First-principles data

alpha-quartz SiO2 (P3221, trigonal), substitutional Ag impurity at the Si site, energetically preferred configuration in each charge state by DD-r²SCAN (remark: not checked against measurements) => V_rel (q = 0) 13.0 Å3
a-In2O3, O atom (bonded to 4 In; 2.95 Å from the defect) (the higher in coupling of 2 such) at interstitial H (charge -1; as H on metal; nearest metals In at 1.8 Å, In at 1.9 Å, In at 2.8 Å, In at 2.9 Å and In at 3.5 Å) by HSE06 on r²SCAN geometries (remark: such values missed their lab check; a learned potential made the glass; usually not the lowest form at this charge) => ¹⁷O quadrupolar coupling constant C_Q -1.82 MHz
ZnO in the NaCl (B1) structure containing 4.17% lithium and 4.17% gallium on the metal sites, stress-free, Zn44Li2Ga2O48 SQS supercell, one configuration by HSE06 on r²SCAN+rVV10 geometries (remark: not checked against measurements) => VBO vs. wurtzite phase, anion-site alignment -0.04 eV, conduction-band offset relative to the wurtzite phase, aligned at the anions 0.27 eV
O2(ad) → 2 O(ad) on Ir(111) (EtCp precoverage: 1.2 nm⁻²), supercell area of 1.61 nm² by harmonic transition-state theory on r²SCAN+rVV10//rev-vdW-DF2 (remark: the same calculation in rev-vdW-DF2 missed its lab check on clean surfaces' barriers; any barrier to entering the layer is left out) => log10 of the probability of reaction per impinging gas molecule at 300 °C, provided the layer does not block it 0.0
gaseous Fe(CO)(NO)⁻, singlet, anion of: carbonyl(nitrosyl)iron by ωB97X-D3(BJ) => Fe–C distance 1.741 Å, Fe–N distance 1.811 Å, C–Fe–N interatomic angle 180 deg
amorphous InGaZnO4, O atom (bonded to 1 In and 2 Zn; 2.97 Å from the defect) at an O vacancy holding one H (charge -1; as H on metal; the missing O was bonded to 1 In, 1 Ga and 1 Zn; nearest metals In at 1.6 Å, Ga at 1.7 Å, Zn at 2.5 Å, Zn at 2.7 Å and Ga at 3.7 Å) by LAK on r²SCAN geometries (remark: such values missed their lab check; a learned potential made the glass; metals trap two of the electrons, and in HSE06 such forms are almost never as stable as charge +1; the sign means little, as η is near 1) => ¹⁷O quadrupolar coupling constant C_Q 4.47 MHz
second intermediate in the aqueous cleavage of the Si-O bond of Si(OH)3-OSn(OH)3 (a cluster model of a silicate of Sn) by acid hydrolysis with H3O⁺, 3 further explicit waters, etchant at 1 mol/L, associative path; at this point: adduct by B3LYP-D4/C-PCM => internuclear distance of the scissile Si–O bond to the leaving group 1.907 Å
HfO2 in the tetragonal P42/nmc structure with Gd replacing 6.25% of the cations, charge-balanced by vacancies on 1.56% of the O sites, Hf30Gd2O63 SQS supercell, one configuration, matched to the polar phase's (111) plane at -1% biaxial strain, own lowest-energy orientation by r²SCAN+rVV10 (remark: the tetragonal cell is distorted, and is tetragonal only on average) => mean Born dynamical charge of Gd 4.05 e, mean Born dynamical charge of Hf 5.20 e, mean Born dynamical charge of O -2.61 e
clean Cu(111) surface, tetrakis(dimethylamido)hafnium adsorbed on a full inhibitor layer of benzenethiol (bound by PhSH → C6H5S* + ½ H2; 5.4 per nm²), less one molecule per cell,, surface cell area 1.48 nm² by rev-vdW-DF2//r²SCAN+rVV10 (remark: not checked against measurements) => E_ads of the molecule (negative = bound) -0.57 eV
N2H4 adsorbed on bare NiAl(110), coverage 1.08 per nm², intact by r²SCAN+rVV10 => q_ads (Bader, net) -0.07 e, adsorbate-induced work-function shift, Δφ -0.54 eV
CH4 on Ru(0001) with one hcp-hollow O per four surface Ru atoms in a (2×2) arrangement, adsorbed without dissociation, 0.99/nm² by rev-vdW-DF2 (remark: not checked against measurements) => Ead (negative values indicate attraction to the surface) -0.26 eV
amorphous In-Ga-Zn-O (In:Ga:Zn = 2:3:1), Ga atom (bonded to 4 O; 3.71 Å from the defect) at an O vacancy holding one H (charge +1; as H on metal; the missing O was bonded to 1 In, 2 Ga and 1 Zn; nearest metals Ga at 2.0 Å, Ga at 2.2 Å, Zn at 2.2 Å, In at 2.6 Å and Ga at 2.9 Å) by LAK on r²SCAN geometries (remark: such values missed their lab check; a learned potential made the glass; includes a lasting rearrangement of the glass; the sign means little, as η is near 1) => NQCC C_Q for Ga-71 7.5 MHz
gas-phase dissociative ionization e⁻ + ZnEt2(PMe3) → ZnEt2 + PMe3⁺ + 2 e⁻ by PBE0-D3(BJ)//ωB97X-D3(BJ) (remark: not checked against measurements) => thermochemical reaction threshold ΔE(0 K) 7.98 eV
the reaction B2* → 2 B* on Mo(321) by RPBE//rev-vdW-DF2 => energy barrier for the surface reaction from the adsorbed initial state 1.05 eV
intermediate in the aqueous cleavage of the Si-N bond of Si(OH)2-NH in the ring Si(OH)2NH(SiH2NH)3 (a cluster model of silicon nitride) by H3PO4, 3 further explicit waters, etchant at 1 mol/L, associative path; at this point: adduct by B3LYP-D4/C-PCM => internuclear distance of the scissile Si–N bond to the leaving group 2.001 Å
diamond (C), substitutional F, charge -2, spin 1/2, about Cs symmetry, nucleus: C with 4 C at 1.53 to 1.55 Å, 3.7 Å from the atom with the most spin by hybrid DFT (HSE06) => ¹³C isotropic hyperfine parameter a_iso 11.9 MHz, anisotropic ¹³C HFC A_aniso (A∥ = A_iso + 2A_aniso) 0.79 MHz, net spin within the atom's Voronoi cell 0.005 electrons, spin-up minus spin-down s occupation in the atom's PAW sphere 0.002 electrons, p-orbital spin population in the atom's PAW sphere 0.003 electrons
ZnO (P63mc) with Nb on 2.08% of the Zn sites (8.8×10²⁰ cm⁻³), periodic array of neutral dopants, at the undoped r2SCAN lattice, site symmetry m, no spin-orbit coupling by LAK on r²SCAN geometries (remark: not checked against measurements; another form is close in energy, and other methods may prefer it) => Fermi energy measured from the bottom of the conduction band for rigid filling of the undoped host bands with as many electrons 1.437 eV, DOS at the Fermi level in the rigid-band approximation (undoped host, same electron density) 2.6e+21 per eV per cm³
antiferrodistortive SrTiO3, substitutional Cu impurity at the Ti site, charge -2, spin 1/2, about C1 symmetry, nucleus: Cu with 6 O at 1.98 to 2.11 Å, part of the defect and with the most spin by PBEsol on HSE06 geometries (remark: transition-metal guests' couplings missed their lab check; much of the isotropic part may be the PAW potential's error; some of the distortion may be the host's own; the orbital term is left out, and may be large) => ⁶³Cu isotropic hyperfine constant -170 MHz
amorphous In-Ga oxide (In:Ga = 1:1), In atom (bonded to 5 O; 3.98 Å from the defect) at an O vacancy holding one H (charge -1; as H on metal; the missing O was bonded to 3 In and 1 Ga; nearest metals Ga at 1.7 Å, In at 1.8 Å, In at 2.5 Å, Ga at 3.6 Å and Ga at 3.7 Å) by DFT (r2SCAN) (remark: such values missed their lab check, which had only other elements; a learned potential made the glass; metals trap two of the electrons, and in HSE06 such forms are almost never as stable as charge +1) => C_Q(¹¹⁵In) -376 MHz, asymmetry parameter η of the electric field gradient tensor 0.68
a-HfO2 with an OH site density of 6.7 sites/nm², reaction Hf(NMe2)4 → HfC8H24N4(H)* (in which the surface's O-H bond parts, with what it took from the surface in brackets; Hf(NMe2)4 = tetrakis(dimethylamido)hafnium) at a full inhibitor layer of chlorotrimethylsilane (bound by SiMe3Cl + H* → SiC3H9* + HCl; 2.5 per nm²), 1.19 nm² periodic slab, gas held at 10 Pa by transition-state theory on ωB97M-V//r²SCAN+rVV10 (remark: not checked against measurements; one patch of a glass that a learned potential made; with estimated vibrations) => Arrhenius activation energy referenced to the adsorbed state at 250 °C 0.49 eV, log10(k/s⁻¹) from the adsorbed state at 250 °C 6.2, log10 of the one-way (forward) rate per site in s⁻¹ at 250 °C, with no reverse reaction -0.7
HfSiO4 (I41/amd, tetragonal), O vacancy, charge -1, spin 1/2, about Cs symmetry, nucleus: O with 1 Si at 1.62 Å and 2 Hf at 2.10 to 2.24 Å, 2.24 Å from the atom with the most spin, mean of 2 alike by hybrid DFT (HSE06) (remark: this charge is never the stable one) => ¹⁷O principal hyperfine coupling constant (smallest in magnitude) -7.73 MHz, ¹⁷O HFC principal value Aii (second largest in magnitude) -7.91 MHz, principal component of A(¹⁷O) with the largest absolute value -19.5 MHz, A_iso^core(¹⁷O) 2.58 MHz
F-terminated Si(100)-(2×1) (one F per dimer atom), one impact of a neutral 5 eV H atom, incident along the normal, on a line that passes 1.31 Å from Si 2.5 Å below the top and 0.63 Å from Si 3.9 Å below the top, slab at 0 K, depths below the host's highest atom, negative above it by r²SCAN molecular dynamics (remark: one trajectory, not a mean) => distance of the incident particle from the nearest target atom 12.5 fs into the simulation 2.48 Å, distance of the incident particle from the nearest target atom 14.4 fs into the simulation 1.95 Å, distance of the incident particle from the nearest target atom 21.9 fs into the simulation 1.02 Å, distance of the incident particle from the nearest target atom 30.6 fs into the simulation 2.57 Å, distance of the incident particle from the nearest target atom 37.3 fs into the simulation 1.95 Å, distance of the incident particle from the nearest target atom 46.4 fs into the simulation 3.06 Å
SrNi2P2 (I4/mmm, tetragonal), at the r2SCAN equilibrium geometry by r²SCAN + Boltzmann transport with a constant mean free path (remark: not checked against measurements) => orbital MR (B ⊥ I, Bλ = 100 T nm, three-axis average) 1.1 %, orbital MR (B ⊥ I, Bλ = 1000 T nm, three-axis average) 34 %, orbital magnetoresistance with field parallel to current (average of three axes, B times mean free path = 100 T nm) 0.23 %, orbital magnetoresistance with field parallel to current (average of three axes, B times mean free path = 1000 T nm) 7.6 %
CHC adsorbed on Si-terminated tetragonal MoSi2(112) by RPBE//rev-vdW-DF2 (remark: the same calculation in rev-vdW-DF2 missed its lab check) => formation energy ΔEf with respect to gaseous CH4 and H2 3.11 eV
one Ne atom on free-standing graphene with a six-atom hole (one ring) whose 6 rim atoms each carry one H by RPBE-D3(0) on r²SCAN+rVV10 geometries (remark: r2SCAN+rVV10 missed its lab check on the few such cases measured) => physisorption energy E_phys (negative if exothermic) -0.049 eV
amorphous Si3N4 with 4.3 NH2 and 4.3 NH per nm², carrying the product of N-H* + RuCp2 → N-Ru(C5H5)* + CpH, reaction Ru(C5H5)* + H2 → RuH(C5H5)* + H* (with that H on an atom that held the fragment), surface cell area 1.16 nm² by r²SCAN+rVV10 (remark: not checked against measurements; its edge-sharing tetrahedra may be unusually reactive; one patch of a glass that a learned potential made; the slab has a lower form) => ETS relative to the separated reactants 0.59 eV, energy of the adsorbed products relative to the separated reactants -0.37 eV
LiNbO3 (R3c, rhombohedral), LiNbO3 structure, under uniaxial tensile stress along [0001] by DFT (r2SCAN) => tensile modulus at low strain 205 GPa
zinc-blende AlP (F-43m), interstitial As, with the pure elements as reservoirs by rev-vdW-DF2 with HSE06 band edges (remark: a lower state may be missing; not checked against measurements) => defect formation energy E^f for a mid-gap Fermi level 3.66 eV, stable charge state q at midgap EF 1 e
gas-phase dissociative electron attachment e⁻ + SnMeF2 → SnF2 + CH3⁻ by r²SCAN-D4//ωB97X-D3(BJ) (remark: not checked against measurements) => thermochemical reaction threshold ΔE(0 K) 0.88 eV
gas-phase dissociative ionization e⁻ + iPr-amd → (CH3)2CHNC(CH3)N + iPr⁺ + 2 e⁻, parent molecule: the neutral radical of the N,N'-diisopropylacetamidinato ligand by B2GP-PLYP-D3(BJ)//ωB97X-D3(BJ) (remark: not checked against measurements) => thermochemical reaction threshold ΔE(0 K) 10.42 eV
pristine (11-20) facet of AlN, neutral Ge atom on Al's site, cell area 1.07 nm² by RPBE//r²SCAN+rVV10 (remark: r2SCAN+rVV10 missed its lab check; the reference has a trapped carrier, so it depends on that one's depth) => segregation energy from the fifth atomic layer to the top atomic layer (negative if favourable) -2.24 eV, segregation energy from the fifth atomic layer to the second atomic layer (negative if favourable) -0.67 eV, segregation energy from the fifth atomic layer to the third atomic layer (negative if favourable) -0.48 eV, segregation energy from the fifth atomic layer to the fourth atomic layer (negative if favourable) -0.19 eV
a-Al2O3 with an OH site density of 7.2 sites/nm², reaction O-[C3H7Cl2Si]* + MoO2Cl2 → O-MoOCl2(O[C3H7Cl2Si])* at a full inhibitor layer of trichloro(propyl)silane (bound by Si(nPr)Cl3 + H* → SiC3H7Cl2* + HCl; 2.7 per nm²), surface cell area 1.11 nm² by r²SCAN+rVV10 (remark: an unconfirmed saddle; one patch of a glass that a learned potential made; the slab has a lower form) => q_Bader of the reacting Si atom at the transition state 3.01 e, q_Bader of the reacting Mo atom at the transition state 2.62 e